First-principles data

orthorhombic Fe₂Co₂PdNi₃ (space group Pmm2) was studied in EAM (force field), where its bulk modulus K equals 152 GPa.
Within SevenNet-0+D3(BJ) (machine-learned potential), rhombohedral LiNaTa₂O₆ (space group R3) is found to have a bulk modulus K of 117 GPa.